When the m-HfO2(-111)-supported Ir_5 cluster (bare support) (prior to any reaction with the substrate) is calculated with r²SCAN+rVV10 (remark: this method missed its lab check; the flat form isn't level), the energy of the heaped or upright form less the flat-lying form is -0.53 eV.

When a cluster of 3 Bi atoms on a MoS2 monolayer (prior to any reaction with the substrate) is calculated with r²SCAN+rVV10 (remark: this method missed its lab check), the energy of the heaped or upright form less the flat-lying form is 1.17 eV.

We ran RPBE on a 5-atom Ta cluster on bare β-Mo2N(001) (unreacted with the surface) (remark: the same calculation in r2SCAN+rVV10 missed its lab check; rests on an intact structure that is metastable against reacting with the surface) and found that its energy of the heaped or upright form less the flat-lying form is -0.32 eV.

When Bi_6 cluster on the clean distorted cubic TaN(100) surface (prior to any reaction with the substrate) is calculated with PBEsol (remark: the same calculation in r2SCAN+rVV10 missed its lab check; a larger cell may hold a lower, longer shape; a soft, vacancy-free slab, unlike the real crystal), the energy of the heaped or upright form less the flat-lying form is 0.68 eV.

When manganese cluster (n = 3) on a bare TiN(100) substrate (prior to any reaction with the substrate) is calculated with PBEsol (remark: the same calculation in r2SCAN+rVV10 missed its lab check; its magnetic state differs between methods), the energy of the heaped or upright form less the flat-lying form is 0.15 eV.

When a 2-atom Ru cluster on CH3-terminated Si(111), with one CH3 per top-layer Si atom (prior to any reaction with the substrate) is calculated with PBEsol (remark: the same calculation in r2SCAN+rVV10 missed its lab check; may include a change of the surface itself; a much lower form may have been missed; rests on an intact structure that is metastable against reacting with the surface; the flat form isn't level), the energy of the heaped or upright form less the flat-lying form is 0.03 eV.

We ran rev-vdW-DF2 on Rh_6/h-BN monolayer (prior to any reaction with the substrate) (remark: the same calculation in r2SCAN+rVV10 missed its lab check) and found that its energy of the heaped or upright form less the flat-lying form is -2.37 eV.

We ran HSE06+D3(BJ)//r²SCAN+rVV10 on a cluster of 6 Ir atoms on α-cristobalite SiO2(101) terminated by 2.4 OSi(CH3)3 and 2.4 OH groups per square nanometer (prior to any reaction with the substrate) (remark: the same calculation in r2SCAN+rVV10 missed its lab check; may include a change of the surface itself; an atom lies within the surface; rests on an intact structure that is metastable against reacting with the surface; the flat form isn't level) and found that its energy of the heaped or upright form less the flat-lying form is -1.03 eV.

We ran r²SCAN+rVV10 on Mg5 cluster on W(110) (prior to any reaction with the substrate) (remark: this method missed its lab check) and found that its energy of the heaped or upright form less the flat-lying form is 1.58 eV.

We ran r²SCAN+rVV10 on rhodium cluster (n = 4) on a bare RuO2(110) substrate (prior to any reaction with the substrate) (remark: this method missed its lab check; the slab's magnetism may be an artefact; its magnetic state differs between methods) and found that its energy of the heaped or upright form less the flat-lying form is 0.78 eV.

When a cluster of 5 Ti atoms on a WS2 monolayer (prior to any reaction with the substrate) is calculated with rev-vdW-DF2 (remark: the same calculation in r2SCAN+rVV10 missed its lab check; rests on an intact structure that is metastable against reacting with the surface), the energy of the heaped or upright form less the flat-lying form is 0.11 eV.

When a 6-atom Cu cluster on bare GaAs(110) (unreacted with the surface) is calculated with r²SCAN+rVV10 (remark: this method missed its lab check; an atom lies within the surface; a larger cell may hold a lower, longer shape; rests on an intact structure that is metastable against reacting with the surface; the flat form isn't level), the energy of the heaped or upright form less the flat-lying form is -0.25 eV.